Calculated properties

Task: estimate the HSE06 result for substitutional Br on the C site in 4H-SiC (lattice site of multiplicity 2 and Wyckoff letter b, bonded to 4 Si, bond lengths averaging 1.88 Å) (remark: this charge state isn't settled).
Answer: nearest-neighbour distance dNN of Br (neighbour: Si), charge +3 2.33 Å, bromine displacement from the lattice site in the +3 charge state 0.01 Å, nearest-neighbour distance dNN of Br (neighbour: Si), charge +2 2.32 Å, bromine displacement from the lattice site in the +2 charge state 0.05 Å, nearest-neighbour distance dNN of Br (neighbour: Si), charge 0 2.31 Å and bromine displacement from the lattice site in the 0 charge state 0.04 Å